Formula & System & Functional & Remark & Result \\
\hline
isolated Cu⁰–Hf⁰ atom pair & pair energy minus the sum of the isolated-atom energies, lowest state found & scalar-relativistic ωB97M-V & not checked against measurements; lacks spin-orbit coupling, which matters here & interaction energy ΔE_int at 1 Å 142.2 eV; interaction energy ΔE_int at 1.1 Å 87.08 eV; interaction energy ΔE_int at 1.2 Å 53.65 eV; interaction energy ΔE_int at 1.3 Å 33.24 eV; interaction energy ΔE_int at 1.4 Å 20.62 eV; interaction energy ΔE_int at 1.5 Å 12.78 eV \\
isolated Xe⁰–Tl⁰ atom pair & pair energy minus the sum of the isolated-atom energies, lowest state found & scalar-relativistic r2SCAN & not checked against measurements; lacks spin-orbit coupling, which matters here & interaction energy ΔE_int at 2 Å 9.616 eV; interaction energy ΔE_int at 2.2 Å 4.989 eV; interaction energy ΔE_int at 2.4 Å 2.555 eV; interaction energy ΔE_int at 2.6 Å 1.261 eV; interaction energy ΔE_int at 2.8 Å 0.579 eV; interaction energy ΔE_int at 3 Å 0.228 eV \\
isolated Mg⁰–I⁰ atom pair & pair energy minus the sum of the isolated-atom energies, lowest state found & scalar-relativistic Hartree-Fock & not checked against measurements & interaction energy ΔE_int at 0.5 Å 1222.8 eV; interaction energy ΔE_int at 0.6 Å 724.8 eV; interaction energy ΔE_int at 0.7 Å 453.8 eV; interaction energy ΔE_int at 0.8 Å 281.0 eV; interaction energy ΔE_int at 0.9 Å 176.2 eV; interaction energy ΔE_int at 1 Å 114.2 eV \\
an isolated pair of neutral O and Te atoms & lowest electronic state found, relative to the separate atoms & scalar-relativistic ωB97M-V & not checked against measurements & interaction energy ΔE_int at 0.5 Å 847.6 eV; interaction energy ΔE_int at 0.6 Å 477.1 eV; interaction energy ΔE_int at 0.7 Å 283.6 eV; interaction energy ΔE_int at 0.8 Å 177.3 eV; interaction energy ΔE_int at 0.9 Å 113.4 eV; interaction energy ΔE_int at 1 Å 68.99 eV \\
isolated He⁰–Ge⁰ atom pair & pair energy minus the sum of the isolated-atom energies, lowest state found & scalar-relativistic PBE0 & not checked against measurements & interaction energy ΔE_int at 1.3 Å 3.385 eV; interaction energy ΔE_int at 1.4 Å 2.254 eV; interaction energy ΔE_int at 1.5 Å 1.517 eV; interaction energy ΔE_int at 1.6 Å 1.028 eV; interaction energy ΔE_int at 1.8 Å 0.470 eV; interaction energy ΔE_int at 2 Å 0.206 eV \\
isolated Mo⁰–Rh⁰ atom pair & pair energy minus the sum of the isolated-atom energies, lowest state found & scalar-relativistic LDA & not checked against measurements & interaction energy ΔE_int at 1.3 Å 35.11 eV; interaction energy ΔE_int at 1.4 Å 18.24 eV; interaction energy ΔE_int at 1.5 Å 8.000 eV; interaction energy ΔE_int at 1.6 Å 1.929 eV; interaction energy ΔE_int at 1.8 Å -3.441 eV; interaction energy ΔE_int at 2 Å -4.739 eV \\
an isolated pair of neutral Si and Os atoms & lowest electronic state found, relative to the separate atoms & scalar-relativistic LDA & not checked against measurements & interaction energy ΔE_int at 0.25 Å 9899.5 eV; interaction energy ΔE_int at 0.3 Å 6311.2 eV; interaction energy ΔE_int at 0.35 Å 4229.1 eV; interaction energy ΔE_int at 0.4 Å 2940.2 eV; interaction energy ΔE_int at 0.45 Å 2086.3 eV; interaction energy ΔE_int at 0.5 Å 1502.6 eV \\
isolated Mg⁰–Y⁰ atom pair & pair energy minus the sum of the isolated-atom energies, lowest state found & scalar-relativistic Hartree-Fock & not checked against measurements & interaction energy ΔE_int at 0.5 Å 981.3 eV; interaction energy ΔE_int at 0.6 Å 554.9 eV; interaction energy ΔE_int at 0.7 Å 329.5 eV; interaction energy ΔE_int at 0.8 Å 210.0 eV; interaction energy ΔE_int at 0.9 Å 142.3 eV; interaction energy ΔE_int at 1 Å 100.2 eV \\